Calculated properties

The Fe–Be complex (Fe$_{Ga}$–Be$_{Ga}$) in alpha-GaN (charge 0, spin 3, about C1 symmetry, nucleus: Ga with 4 N at 1.94 to 1.96 Å, 3.22 Å from the atom with the most spin) was studied in HSE06 hybrid DFT (remark: a state with opposed spins is lower; not HSE06's ground state; the isotropic part lacks core polarization), where its principal ⁶⁹Ga hyperfine value (smallest in size) equals 4.66 MHz, its principal ⁶⁹Ga hyperfine value (middle in size) equals 5.30 MHz and its principal ⁶⁹Ga hyperfine value (largest in size) equals 7.44 MHz.